compound  system  theory  remark  result
freestanding (201)-oriented antipolar Pbca Hf0.5Zr0.5O2 thin film with a thickness of 7 cation layers  orientation given in the axes of a 10.0 × 5.2 × 5.1 Å cell, Hf planes alternating with Zr planes, both faces clean  r2SCAN+rVV10  not checked against measurements  effective coordination number in cation layer 7 (counted from the face with the higher vacuum level) 4.8
the aqueous cleavage of the Ti-O bond of Ti(OH)3-OTi(OH)3 (a cluster model of TiO2) by NH2OH (by its O)  3 further explicit waters, etchant at 1 mol/L, an alternative to the lowest path found, a path on which the metal first binds the new group  r2SCAN-D4/SMD//B3LYP-D4  this method missed its lab check; the metal has fewer neighbors than in many solids, so may react far more easily than its film; the metal may hold too few waters; ωB97M-V's barriers on metals are below measured ones; forms with a further bridge, which can be much lower, were left out  Gibbs energy barrier at 25 °C (largest rise from the reactants or any minimum reached first) 42.4 kJ/mol
OH-covered a-SiO2 with 4.1 OH nm⁻²  reaction O-H* + SiMe3(NC4H8) → O-SiMe3* + pyrrolidine (first ligand exchange), lateral cell area of 1.45 nm²  rev-vdW-DF2//r2SCAN+rVV10  r2SCAN+rVV10 missed its lab check on barriers; a barrierless path may exist; one patch of a glass that a learned potential made; the saddle covers only part of the step  activation barrier (from an intermediate) 0.59 eV; transition-state energy (relative to the separated reactants) -0.66 eV; reverse barrier (from the adsorbed products) 1.14 eV; overall barrier (largest rise from any state to a later one, desorption included) 0.91 eV
clean RuAl(110)  surface Ru atom (bonded to 6 Al and 4 Ru, and to Cl of the adsorbate; 0.2 Å above the adsorbate-free surface's top heavy atom; one of 4 alike) beside intact adsorbed TaCl5, adsorbate coverage of 1.00 per nm²  RPBE ΔSCF on r2SCAN+rVV10 geometries  its lab check passed, but had no case like this; its calibration, in a metal, may not carry over; at best metastable, as a reacted form is lower  core-level Ru 3d5/2 binding energy (from the Fermi level, calibrated to one measured line) 278.96 eV